HSE06 predicts that an O vacancy holding one H in amorphous In-Sn-Zn oxide (In:Sn:Zn = 3:1:2) (mean over sites) (remark: a learned potential made the glass; not checked against measurements; in r2SCAN it would probably ionise first at some sites) has a smallest single-jump barrier for metal-bonded H to form a hydroxyl group, charge state +1 of 1.15 eV and a minimum single-hop migration barrier of H among metal sites, q = +1 of 1.47 eV.